DFT results

Crystal & Space group & System & Functional & Remark & Result \\
\hline
gas-phase reaction Co(allyl)(CO)3 → Co(CO)3 + allyl & - & - & a collision-limit estimate on CCSD(T)//PBE0-D3(BJ) & not checked against measurements; a large T1 diagnostic; the program warned about an electronic state & log10 of the upper-bound first-order rate constant (s⁻¹) in the high-pressure limit at 200 °C -10.8; log10 of the upper-bound first-order rate constant (s⁻¹) in the high-pressure limit at 300 °C -5.4; log10 of the upper-bound first-order rate constant (s⁻¹) in the high-pressure limit at 400 °C -1.6 \\
isolated Ir atom on substrate-free 1H-WS2 single layer with a through-thickness S divacancy, one S atom missing from each face at the same lateral site & - & relaxed adsorbed position, 79 atoms per periodic cell of the sheet & r²SCAN+rVV10 & - & absolute HOMO level on the vacuum scale, atom side -5.39 eV; E_LUMO − E_vac (atom side) -4.77 eV \\
gaseous SnMe2(NH2)⁺ & - & singlet, cation of: amidodimethyltin & ωB97X-D3(BJ) & - & tin–carbon distance (centre to ligand) 2.097 Å; R_Sn–N 1.936 Å; angle C-Sn-C 131 degrees; C–Sn–N interatomic angle 115 degrees \\
(Y, H) co-doped anatase TiO2 (1 Y_Ti + 1 H_i in 8 f.u.) & - & most stable arrangement identified, P1 cell fully relaxed at 0 GPa, ideal anatase axis convention with a ≤ b & r²SCAN+rVV10 & not checked against measurements & lattice parameter a 3.770 Å; lattice parameter b 3.806 Å; cell length c 10.080 Å; volume per f.u. 36.15 Å3; largest departure of a unit-cell angle from 90° 0.7 degrees \\
CHCHC adsorbed on the Si-terminated TiSi(210) surface (b < c < a) & - & - & rev-vdW-DF2 & this method missed its lab check & formation energy w.r.t. CH4(g) + H2(g) 3.32 eV \\
amorphous TiO2 with 4.1 OH per nm² & - & reaction [C4H11O3P]* + Ru(tmm)(CO)3 → [C4H11O3P]Ru(tmm)(CO)2* + CO (Ru(tmm)(CO)3 = tricarbonyl(trimethylenemethane)ruthenium) at a full inhibitor layer of butylphosphonic acid (bound by BuPO3H2 + OH* → PC4H10O3* + H2O; 3.4 per nm²), 1.46 nm² cell, gas at 10 Pa & transition-state theory on ωB97M-V//r²SCAN+rVV10 & not checked against measurements; an unconfirmed saddle; one patch of a glass that a learned potential made; with estimated vibrations & Arrhenius activation energy referenced to the adsorbed state at 250 °C 1.61 eV; log10 k_fwd (k_fwd in s⁻¹, adsorbed reactant) at 250 °C -2.7; base-10 logarithm of the reverse rate coefficient in s⁻¹ at 250 °C 8.4; log10 of the reactive uptake coefficient at 250 °C -13.7 \\
Rh & Fm-3m & C at a vacancy trap site & PBEsol on rescaled r²SCAN geometries & not checked against measurements & log₁₀(N_vac/N_host) for a trapped C fraction of 0.5 at T = 100 °C -8.4; log₁₀(N_vac/N_host) for a trapped C fraction of 0.5 at T = 400 °C -5.0; log₁₀(N_vac/N_host) for a trapped C fraction of 0.5 at T = 800 °C -3.4 \\
wz-Al0.75Sc0.25N with a cation-site Gd concentration of 8.33% & - & fully relaxed Al32Sc12Gd4N48 supercell, one special quasi-random structure & HSE06 & not checked against measurements & lattice parameter a 3.287 Å; c-axis length 5.049 Å \\